Calculated properties

## SbTe (P6_3/mmc, no. 194)
PBE+D2 results
remark: doubtful
DOS near E_F (about ±0.2 eV): 0.727 states/eV per atom

## CoAgCu2 (R-3m, no. 166)
PBE results
remark: doubtful: it includes the strain energy of another functional's geometry
formation energy: 0.24 eV per atom

## Sc5InN6 (P2/m), -1% uniaxial strain along [010]
PBE results
computed electronic band gap: 0.50 eV

## Na2PtH4 (I4/mmm, no. 139), (100) biaxial strain, ε_∥ = +3%, ε_⊥ = 0
PBEsol results
ΔE vs. the undeformed cell: 3.723 meV per atom
avg. in-plane stress (+ = tension): 1.650 GPa

## GeTiO4 (I4_1md, no. 109)
PBE results
formation energy: -2.29 eV per atom

## GeSi2O6 (C222, no. 21), at 6 GPa
PBEsol results
longest Si bond length in the first coordination shell: 1.616 Å
relative volume variation: -4.998 %

## wurtzite SiGe (P6_3mc, no. 186)
PBE0@PBE results
computed direct gap E_g,dir: 1.695 eV

## Sb2PCl (P3m1, no. 156)
rev-vdW-DF2 results
density: 4.944 g/cm³
average nearest-neighbor distance ⟨d_NN⟩: 2.771 Å
a-axis length: 4.049 Å
unit cell dimension c: 22.00 Å
mean first-shell distance at the Sb site: 2.774 Å

## Na2HOI (Pnma)
B3LYP results
computed electronic band gap: 4.91 eV

## zirconium nitride (P6_3/mmc, no. 194)
AM05 results
remark: doubtful
Fermi velocity averaged over the Fermi surface: 4.795 10⁵ m/s

## AgCu3O2 (R-3m, no. 166), at 16 GPa
PBEsol results
remark: doubtful
average ε_∞: 11.11
n_avg (long-wavelength limit, mean over directions): 3.333

## rhombohedral vanadium sesquioxide, shear strain of +3% between the [11-20] and [1-100] directions
PET-OMat-S (machine-learned potential) results
ΔE vs. the undeformed cell: 1.764 meV per atom
shear component of the stress tensor: 1.842 GPa

## InAgTe2 (P-421m), +4.5% biaxial strain in the (100) plane, other dimensions held
vdW-DF-cx results
remark: doubtful
DOS near E_F (about ±0.2 eV): 0.298 states/eV per atom

## μ-Nb7Co6
PBE results
DOS near E_F (about ±0.4 eV): 1.056 states/eV per atom

## Re4Ni8Ga3Ge (R-3m, no. 166)
PBE results
formation energy: 0.15 eV per atom

## Sr2ZrSnO6 (Pmm2)
vdW-DF-cx results
remark: doubtful: it includes the strain energy of another functional's geometry
formation energy: -2.95 eV per atom

## CoPd (P4/mmm)
PBEsol results
average volume per atom: 12.8 Å3/atom

## Bi4O4Cl3Br (Amm2, no. 38), -1.5% biaxial strain parallel to (001)
vdW-DF2 results
remark: doubtful
hole conductivity effective mass (directional harmonic mean): 1.129 mₑ

## CuCoW2O8 (C2/c)
r2SCAN results
net spin moment: 0.00 μB/atom

## Cu2GaAl2 (P3m1, no. 156), at 4 GPa
LAK results
DOS near E_F (about ±0.2 eV): 0.221 states/eV per atom

## FePtPdNi (Pmmm, no. 47), +3% biaxial strain parallel to (001)
PBE results
net spin moment: 1.17 μB/atom

## MnFeAuAl (F-43m, no. 216)
PBEsol results
lowest ω_opt(Γ) (< 0 if imaginary): 168.5 cm^-1

## lonsdaleite-type tin
PET-OMAD-S (machine-learned potential) results
remark: without LO-TO splitting
top zone-centre optical mode: 181 cm^-1
expt.: Sn (β-Sn, I41/amd): highest zone-centre phonon = 132.5 cm⁻¹ (Γ5 mode, neutron scattering)

## RhCu2Al3 (Fmm2)
PBE results
DOS near E_F (about ±0.2 eV): 0.390 states/eV per atom